Calculated properties

Sr2YTaO6 (P21/c), (111) surface by r²SCAN -> specific surface energy 1.26 J/m²
Y2NiAl4Ge2 (I4/mmm), (116) surface, no spin by r²SCAN -> specific surface energy 1.21 J/m²
AgP3Se6 (001) (C2) by r2SCAN+D4 -> specific surface energy 0.13 J/m²
C4S2F12 (102) (P21/c) by r2SCAN+rVV10 -> specific surface energy 0.12 J/m²
Gd6FeSb2 (P-62m), (0001) surface by r²SCAN -> specific surface energy 1.07 J/m²
Cu16Al15AsSe16S16 (011) (C2) by r²SCAN -> specific surface energy 0.49 J/m²
intermetallic ThCo2Al5 (121) (Immm), non-spin-polarized by r²SCAN -> specific surface energy 1.70 J/m²
Zr2CSe MAX phase (0001) (P63/mmc) by GGA-PBEsol -> specific surface energy 1.58 J/m²
chromium niobium molybdenum oxide (CrNb8Mo3O32) (P1), (100) facet, non-spin-polarized by r²SCAN -> specific surface energy 0.76 J/m²
Ag16TiGe7O24 (P1), (1-11) surface by r²SCAN -> specific surface energy 0.68 J/m²
Zr2Co17 (R-3m), (02-21) surface by r²SCAN -> specific surface energy 2.44 J/m²
intermetallic Ta2Cu (211) (I4/mcm) by r²SCAN -> specific surface energy 2.57 J/m²
indium telluride (In3Te2) (R-3m), (0001) facet by RPBE -> specific surface energy 0.09 J/m²
ZnSnAsP (211) (I212121) by r²SCAN -> specific surface energy 0.74 J/m²
intermetallic Ca2Pd4Ga3 (010) (Cmce) by r²SCAN -> specific surface energy 1.09 J/m²
1T-NiTe2 (P-3m1), (0001) surface, no spin by r2SCAN+rVV10 -> specific surface energy 0.32 J/m²
intermetallic La2Sc3Ga4 (30-2) (P21/c) by r2SCAN+rVV10 -> specific surface energy 1.37 J/m²
Cd2Ge2SbAs3 (40-1) (C2) by r2SCAN+rVV10 -> specific surface energy 0.70 J/m²
MgAgAs-type LuPtSb (331) by r2SCAN+rVV10 (remark: may be polar) -> specific surface energy 1.67 J/m²
platinum silicide (Pt2Si3) (P63/mmc), (10-12) facet by r²SCAN (remark: perhaps lowered by a distortion) -> specific surface energy 1.21 J/m²
SmPd2Al3 (P6/mmm), (10-10) surface by r²SCAN -> specific surface energy 1.46 J/m²
intermetallic CsAu2Bi2 (001) (C2/m) by r2SCAN+rVV10 -> specific surface energy 0.43 J/m²
TaW (Cmmm), (001) surface by r²SCAN -> specific surface energy 3.10 J/m²
Ti2N2F (110) (I4/mmm) by r²SCAN -> specific surface energy 1.07 J/m²
nickel(II) tungstate (120) (P2/c) by r2SCAN+U -> specific surface energy 1.03 J/m²
orthorhombic calcium zirconium oxide (140) by r²SCAN -> specific surface energy 1.44 J/m²
hafnium niobium carbide (HfNb2C3) (C2/m), (10-1) facet by r²SCAN -> specific surface energy 1.68 J/m²
intermetallic ScRu2 (11-20) (P63/mmc) by r2SCAN+rVV10 -> specific surface energy 2.68 J/m²
Ti6BN3 (10-2) (P21/m) by r²SCAN -> specific surface energy 2.29 J/m²
Y7InCr8Te8O48 (-1101) (P-1) by r2SCAN+U (remark: may be polar) -> specific surface energy 1.34 J/m²
distrontium iridium tetroxide (001) (I4/mmm) by r²SCAN -> specific surface energy 0.80 J/m²
intermetallic Fe3Sn7 (110) (Im-3m) by r²SCAN -> specific surface energy 0.63 J/m²